Computed values

KLiCdS2 in P3m1 by DFT (PBEsol) (remark: without LO-TO splitting) => highest optical phonon frequency at Γ 343 cm⁻¹
MgYLu2O in P4/mmm, no. 123 by MACE-MPA-0 (machine-learned potential) => arithmetic mean of the Voigt and Reuss shear moduli 39.37 GPa, Hill-averaged Young's modulus 101.7 GPa, c11 107.8 GPa, c12 71.16 GPa, c13 62.47 GPa, c33 122.2 GPa
MgNiGa in I4mm by hybrid DFT (HSE06) => c13 56.07 GPa, c33 109.8 GPa, c44 72.64 GPa, Poisson's ratio νH in the Hill approximation 0.244, polycrystalline longitudinal sound velocity 5.125 km/s, transverse sound velocity vt of the polycrystalline aggregate 2.984 km/s
delafossite ScCuO2 in R-3m, no. 166, -2.4% uniaxial strain along [1-100] by DFT (PBEsol) => energy difference ΔE with respect to the unstrained lattice 4.108 meV atom⁻¹, uniaxial stress (tension positive) -4.363 GPa